First-principles data

Task: estimate the harmonic transition-state theory on rev-vdW-DF2 result for dissociation of adsorbed HCl into Cl* and H* on Mo(110) at a Cl precoverage of 5.3 nm⁻² (in-plane cell area 1.12 nm²) (remark: this method missed its lab check on clean surfaces' barriers; an adsorbed state may be short-lived; the saddle is mainly another motion than the bond's breaking).
Answer: lg(k_fwd/s⁻¹) at 200 °C 11.6, lg(k_fwd/s⁻¹) at 300 °C 12.0 and lg(k_fwd/s⁻¹) at 400 °C 12.3

Q: What does harmonic transition-state theory on rev-vdW-DF2 give for the reaction CCN* → C2* + N* on Al/Ir-terminated IrAl(110) (remark: this method missed its lab check on barriers)?
A: The lg(k_fwd/s⁻¹) at 200 °C is -8.8, the lg(k_fwd/s⁻¹) at 300 °C is -5.2, the lg(k_fwd/s⁻¹) at 400 °C is -2.7 and the log10 of the reverse rate coefficient in s⁻¹ per surface site at 300 °C, for unit coverages of the reacting species is -5.6.

Q: What does harmonic transition-state theory on rev-vdW-DF2 give for the reaction CoCl* → Co* + Cl* on Si-terminated CoSi2(111) precovered with 2.7 Co per nm² (in-plane cell area 1.12 nm²) (remark: this method missed its lab check on clean surfaces' barriers; the program warned about an electronic state)?
A: The lg(k_fwd/s⁻¹) at 200 °C is 11.3, the lg(k_fwd/s⁻¹) at 300 °C is 11.5, the lg(k_fwd/s⁻¹) at 400 °C is 11.7 and the log10 of the reverse rate coefficient in s⁻¹ per surface site at 300 °C, for unit coverages of the reacting species is 12.3.

Task: estimate the harmonic transition-state theory on optB88-vdW//rev-vdW-DF2 result for the surface reaction BN(ads) → B(ads) + N(ads) on Ni/Si-terminated NiSi(111) (remark: the same calculation in rev-vdW-DF2 missed its lab check on barriers; the barrier may be far too high, as the path may not begin at the reactant's lowest pose).
Answer: lg(k_fwd/s⁻¹) at 200 °C -3.6, lg(k_fwd/s⁻¹) at 300 °C -0.6 and lg(k_fwd/s⁻¹) at 400 °C 1.5

Q: What does harmonic transition-state theory on RPBE//rev-vdW-DF2 give for F–P bond scission of PF* to F* + P* over the Si termination of Mo3Si(110)?
A: The lg(k_fwd/s⁻¹) at 200 °C is 12.5, the lg(k_fwd/s⁻¹) at 300 °C is 12.5, the lg(k_fwd/s⁻¹) at 400 °C is 12.6 and the log10 of the reverse rate coefficient in s⁻¹ per surface site at 300 °C, for unit coverages of the reacting species is -0.4.

Task: estimate the harmonic transition-state theory on optB88-vdW//rev-vdW-DF2 result for the reaction Ti(CH3CH(CH3)O)4* → Ti(CH3CH(CH3)O)3(CH3C(CH3)O)* + H* on Al-terminated Al3Ti(110) (remark: the same calculation in rev-vdW-DF2 missed its lab check on barriers).
Answer: lg(k_fwd/s⁻¹) at 200 °C -3.3, lg(k_fwd/s⁻¹) at 300 °C -0.3, lg(k_fwd/s⁻¹) at 400 °C 1.7 and common logarithm of the reaction probability per molecule striking the surface from the gas at 300 °C 0.0

Q: What does harmonic transition-state theory on optB88-vdW//rev-vdW-DF2 give for the reaction Ti(C6H6)2* → Ti(C6H6)* + C6H6* on Si-terminated C54-TiSi2(111) precovered with 17.6 Si per nm² (in-plane cell area 1.82 nm²) (remark: the same calculation in rev-vdW-DF2 missed its lab check on clean surfaces' barriers; the layer is metastable; DFT didn't follow the whole path)?
A: The lg(k_fwd/s⁻¹) at 200 °C is 4.8, the lg(k_fwd/s⁻¹) at 300 °C is 6.4, the lg(k_fwd/s⁻¹) at 400 °C is 7.6 and the common logarithm of the reaction probability per molecule striking the surface from the gas at 300 °C is -0.2.

Q: What does harmonic transition-state theory on r2SCAN+rVV10//rev-vdW-DF2 give for the reaction Al(CH3)2Cl* + ScCl3* → Al(CH3)2Cl2* + ScCl2* on the Al/Sc-terminated Al3Sc(111) surface (remark: the same calculation in rev-vdW-DF2 missed its lab check on barriers; only an estimate, as no saddle converged)?
A: The log10 of the forward rate coefficient in s⁻¹ per surface site at 200 °C, for unit coverages of the reactants is -0.1, the log10 of the forward rate coefficient in s⁻¹ per surface site at 300 °C, for unit coverages of the reactants is 2.1, the log10 of the forward rate coefficient in s⁻¹ per surface site at 400 °C, for unit coverages of the reactants is 3.7 and the log10 of the reverse rate coefficient in s⁻¹ per surface site at 300 °C, for unit coverages of the reacting species is 11.1.

Q: What does harmonic transition-state theory on r2SCAN+rVV10//rev-vdW-DF2 give for the conversion of Ta(NH3)I3* to Ta(NH2)(HI)I2* on N-terminated ε-TaN(10-11) (remark: the same calculation in rev-vdW-DF2 missed its lab check on barriers; only an estimate, as no saddle converged)?
A: The lg(k_fwd/s⁻¹) at 200 °C is -11.0, the lg(k_fwd/s⁻¹) at 300 °C is -6.6, the lg(k_fwd/s⁻¹) at 400 °C is -3.6 and the log10 of the reverse rate coefficient in s⁻¹ at 300 °C is 6.0.

Task: estimate the harmonic transition-state theory on rev-vdW-DF2 result for N–Si bond scission of SiN* to N* + Si* over the Al termination of Al3Ta(110) (remark: this method missed its lab check on barriers).
Answer: lg(k_fwd/s⁻¹) at 200 °C 3.7, lg(k_fwd/s⁻¹) at 300 °C 5.3 and lg(k_fwd/s⁻¹) at 400 °C 6.4

Task: estimate the harmonic transition-state theory on optB88-vdW//rev-vdW-DF2 result for cleavage of hydrogen from surface-bound CH2CCHCHCHCHCHCH, with CHCHCHCHCHCHCCH and H both staying adsorbed, on θ-CuAl2(001) terminated by aluminum (remark: the same calculation in rev-vdW-DF2 missed its lab check on barriers).
Answer: lg(k_fwd/s⁻¹) at 200 °C -4.4, lg(k_fwd/s⁻¹) at 300 °C -1.3, lg(k_fwd/s⁻¹) at 400 °C 0.9 and log10 of the reverse rate coefficient in s⁻¹ per surface site at 300 °C, for unit coverages of the reacting species -0.3

Task: estimate the harmonic transition-state theory on RPBE//rev-vdW-DF2 result for the reaction IrI* → Ir* + I* on Ir(111).
Answer: lg(k_fwd/s⁻¹) at 200 °C 4.0, lg(k_fwd/s⁻¹) at 300 °C 5.4, lg(k_fwd/s⁻¹) at 400 °C 6.5 and log10 of the reverse rate coefficient in s⁻¹ per surface site at 300 °C, for unit coverages of the reacting species 10.7

Task: estimate the harmonic transition-state theory on r2SCAN+rVV10//rev-vdW-DF2 result for the reaction H2O* + Cl* → HCl* + OH* on Ni-terminated δ-Ni2Si(100) (axes b < a < c) (remark: the same calculation in rev-vdW-DF2 missed its lab check on barriers; a lower minimum lies just before the saddle).
Answer: log10 of the forward rate coefficient in s⁻¹ per surface site at 200 °C, for unit coverages of the reactants 5.0, log10 of the forward rate coefficient in s⁻¹ per surface site at 300 °C, for unit coverages of the reactants 6.2 and log10 of the forward rate coefficient in s⁻¹ per surface site at 400 °C, for unit coverages of the reactants 6.9

Q: What does harmonic transition-state theory on rev-vdW-DF2 give for the reaction cyclo[CH(SiI)CHCHCHCH]* → cyclo[CH(Si)CHCHCHCH]* + I* on Si-terminated TiSi(210) (axes b < c < a) (remark: this method missed its lab check on barriers)?
A: The lg(k_fwd/s⁻¹) at 200 °C is 4.8, the lg(k_fwd/s⁻¹) at 300 °C is 6.0, the lg(k_fwd/s⁻¹) at 400 °C is 6.8 and the log10 of the reverse rate coefficient in s⁻¹ per surface site at 300 °C, for unit coverages of the reacting species is 7.5.

Q: What does harmonic transition-state theory on rev-vdW-DF2 give for the reaction Me-amd* + CH3OH* → HMe-amd* + CH3O* on Ru(10-11) (HMe-amd: N,N'-dimethylacetamidine, Me-amd: N,N'-dimethylacetamidinate) (remark: this method missed its lab check on barriers)?
A: The log10 of the forward rate coefficient in s⁻¹ per surface site at 200 °C, for unit coverages of the reactants is 9.2, the log10 of the forward rate coefficient in s⁻¹ per surface site at 300 °C, for unit coverages of the reactants is 9.6, the log10 of the forward rate coefficient in s⁻¹ per surface site at 400 °C, for unit coverages of the reactants is 10.0 and the log10 of the reverse rate coefficient in s⁻¹ per surface site at 300 °C, for unit coverages of the reacting species is 6.8.

Q: What does harmonic transition-state theory on rev-vdW-DF2 give for bond cleavage in adsorbed SiClN(C(CH3)(NCH(CH3)2))(CH(CH3)2) yielding the adsorbates iPr-amd and SiCl on silicon-terminated NiSi2(111) (iPr-amd: N,N'-diisopropylacetamidinate) (remark: this method missed its lab check on barriers; the barrier may be too low, as DFT didn't follow the whole path)?
A: The lg(k_fwd/s⁻¹) at 200 °C is 6.0, the lg(k_fwd/s⁻¹) at 300 °C is 7.2, the lg(k_fwd/s⁻¹) at 400 °C is 8.1 and the log10 of the reverse rate coefficient in s⁻¹ per surface site at 300 °C, for unit coverages of the reacting species is 6.6.